compound & system & method & remark & energy measured from that of the polar phase [meV per 4-atom cell] \\
\hline
an SnS-type monolayer of SnGeSeTe (Ge and Se above, Sn and Te below) & in a form with the polar displacement along the diagonal, on its own relaxed lattice & r²SCAN+rVV10 & not checked against measurements; the gap closes away from the polar form, so it's sensitive to the k-mesh & 68.53 \\
monolayer PbGeSSe in the SnS structure (Ge, S above, Pb, Se below) & polar distortion along the in-plane diagonal, lattice fully optimized & LDA & not checked against measurements & 31.51 \\
2D PbGeSe$_2$ (SnS prototype), top Ge+Se, bottom Pb+Se & polar distortion along the in-plane diagonal, lattice fully optimized & r²SCAN+rVV10 & not checked against measurements & 33.77 \\
an SnS-type monolayer of SiGeTe2 (Si and Te above, Ge and Te below) & in a form that is relaxed from a start with the two planes slid opposite ways, and the metals close together between the chalcogens, on the polar form's lattice & LDA & not checked against measurements; the gap closes, so it's sensitive to the k-mesh & -117.70 \\
an SnS-type monolayer of SnGeTe2 (Ge and Te above, Sn and Te below) & in a form with the polar displacement along the diagonal, on its own relaxed lattice & LDA & not checked against measurements & 4.43 \\
2D SnSiSe$_2$ (SnS prototype), top Si+Se, bottom Sn+Se & displacement switched to the zigzag direction, polar lattice kept & r²SCAN & not checked against measurements; the gap closes away from the polar form, so it's sensitive to the k-mesh & 792.70 \\
an SnS-type monolayer of SnS & at -2% strain along the zigzag axis with the other axis held, in a form that is relaxed from a start with the two planes slid opposite ways, and the metals close together between the chalcogens, on the polar form's lattice & r²SCAN & not checked against measurements & 333.50 \\
monolayer SnGeSSe in the SnS structure (Ge, S above, Sn, Se below) & in a form that is relaxed from a start with the two planes slid opposite ways, and the metals close together between the chalcogens, on the polar form's lattice & LDA & not checked against measurements & 64.46 \\
an SnS-type monolayer of GeS & at -1% biaxial strain, in a form that is relaxed from a start with the two planes slid opposite ways, and the metals close together between the chalcogens, on the polar form's lattice & r²SCAN+rVV10 & not checked against measurements; the gap closes away from the polar form, so it's sensitive to the k-mesh & 63.32 \\